Calculated properties

[r2SCAN+rVV10] β-ZrF4(-111), reaction Zr* + 4 F* + CH3OH(g) → Zr vacancy + ZrF3(OCH3)(g) + HF(g) at a top Zr atom (originally bonded to 6 F), 1.80 nm² cell (remark: this method missed its lab check on which materials etch): overall ΔE per removed atom = 3.12 eV
[ωB97M-V//r2SCAN+rVV10] GaF3 in amorphous form, reaction Ga* + 3 F* + Al(CH3)3(g) → Ga vacancy + GaF2(CH3)(g) + AlF(CH3)2(g) at a top Ga atom (originally bonded to 5 F), surface area of 1.39 nm² per cell (remark: r2SCAN+rVV10 missed its lab check on which materials etch; one site of one small amorphous model): overall ΔE per removed atom = 1.35 eV
[ωB97M-V//r2SCAN+rVV10] amorphous Al2O3 with 7.2 F per nm², reaction Al* + 3 F* + 3 CH3OH(g) → Al vacancy + Al(OCH3)3(g) + 3 HF(g) at a top Al atom (originally bonded to 2 O and 2 F), 1.11 nm² cell (remark: r2SCAN+rVV10 missed its lab check on which materials etch; one patch of a glass that a learned potential made; the surface is metastable, as it has a lower form): overall ΔE per removed atom = 4.66 eV
[rev-vdW-DF2//r2SCAN+rVV10] MgCl2 (10-14) surface, reaction Mg* + 2 Cl* + en(g) → Mg vacancy + MgCl2(en)(g) (en = ethylenediamine) at a top Mg atom (originally bonded to 5 Cl), surface area of 1.56 nm² per cell (remark: not checked against measurements): overall ΔE per removed atom = 0.96 eV
[rev-vdW-DF2//r2SCAN+rVV10] (100) surface of β-ZrF4, reaction Zr* + 4 F* + 4 SiBr4(g) → Zr vacancy + ZrBr4(g) + 4 SiFBr3(g) at a top Zr atom (originally bonded to 6 F), surface area of 1.54 nm² per cell (remark: r2SCAN+rVV10 missed its lab check on which materials etch): overall ΔE per removed atom = 1.49 eV
[ωB97M-V//r2SCAN+rVV10] amorphous HfO2 with 6.7 F per nm², reaction Hf* + 4 F* + 3 HI(g) → Hf vacancy + HfFI3(g) + 3 HF(g) at a top Hf atom (originally bonded to 5 F and 1 O), 1.19 nm² cell (remark: r2SCAN+rVV10 missed its lab check on which materials etch; one patch of a glass that a learned potential made; the surface is metastable, as it has a lower form): overall ΔE per removed atom = 5.50 eV
[r2SCAN+rVV10] LaF3 (0001) surface, reaction La* + 3 F* + 2 Si(CH3)3(OCH3)(g) → La vacancy + LaF(OCH3)2(g) + 2 SiF(CH3)3(g) at a top La atom (originally bonded to 9 F), surface area of 1.33 nm² per cell (remark: this method missed its lab check on which materials etch): overall ΔE per removed atom = 6.51 eV
[ωB97M-V//r2SCAN+rVV10] α-AlF3(01-12) at its fivefold site, reaction Al* + 3 F* + C2H6(g) → Al vacancy + AlF2(C2H5)(g) + HF(g) at a top Al atom (originally bonded to 5 F), 1.92 nm² cell (remark: r2SCAN+rVV10 missed its lab check on which materials etch): overall ΔE per removed atom = 7.26 eV
[rev-vdW-DF2//r2SCAN+rVV10] ScF3(100) at its fivefold site, reaction Sc* + 3 F* + CH3OH(g) → Sc vacancy + ScF2(OCH3)(g) + HF(g) at a top Sc atom (originally bonded to 5 F), 1.62 nm² cell (remark: r2SCAN+rVV10 missed its lab check on which materials etch; the vacancy's form may be peculiar to r2SCAN+rVV10): overall ΔE per removed atom = 5.51 eV
[HSE06-D3(BJ)//r2SCAN+rVV10] CoCl2 bulk [R-3m], etch reaction CoCl2(s) + NMe3(g) → CoCl2(NMe3)(g) (remark: only r2SCAN+rVV10 has a lab check's verdict): overall ΔE per removed atom = 1.01 eV
[rev-vdW-DF2//r2SCAN+rVV10] amorphous HfF4, reaction Hf* + 4 F* + 4 SiI4(g) → Hf vacancy + HfI4(g) + 4 SiFI3(g) at a top Hf atom (originally bonded to 6 F), 1.39 nm² cell (remark: r2SCAN+rVV10 missed its lab check on which materials etch; one site of one small amorphous model): overall ΔE per removed atom = 1.65 eV
[rev-vdW-DF2//r2SCAN+rVV10] α-PdCl2(110) surface, reaction Pd* + 2 Cl* + CO(g) → Pd vacancy + PdCl2(CO)(g) at a top Pd atom (originally bonded to 4 Cl), surface area of 1.55 nm² per cell (remark: not checked against measurements): overall ΔE per removed atom = 2.81 eV